Computed values

AgCu2SbS4 (I-42m), Cu vacancy by HSE06 => acceptor ionization energy (0/1-) 0.02 eV, (0/1-) CTL below the CBM 0.69 eV
AlN, ruthenium diffusing interstitially, wurtzite, doubly positive by r²SCAN (remark: this method missed its lab check) => barrier height for (0 0 1) in-plane migration 3.28 eV
AgSbO(SeO3)2 (Cmcm), (110) surface, ending in O over half a plane of Ag, Se and 3 O by r2SCAN+rVV10 => specific surface energy 0.52 J m⁻²
monoclinic Cu$_2$ZnSiSe$_2$S$_2$ (#5), nitrogen replacing sulfur by r2SCAN with HSE06 band edges (remark: further charges may be stable) => ZPL (e⁻ capture at q = 0) 1.47 eV, reorganization energy for electron capture by the q = 0 defect 0.16 eV, mean phonon energy ħω for electron capture at q = 0 45 meV, classical electron capture barrier ΔE$_b$ (initial charge 0) 2.75 eV, peak emission energy E$_{em}$ for electron capture at charge 0 (if radiative) 1.31 eV, emission FWHM at 300 K for electron capture in charge state 0 0.24 eV